| Formula | Symmetry | Functional | Remark | Mean altermagnetic splitting in HSE06 [eV] |
|---|---|---|---|---|
| cubic Cs2NaFeCl6 | - | a test of r2SCAN+U+rVV10's magnetic order (no splitting calculated) | - | 0.000 |
| orthorhombic LiLaMn2O6 | No. 26 | a study of an altermagnet's splitting in HSE06 (with r2SCAN's k-mesh correction) | from a coarse k-mesh | 0.015 |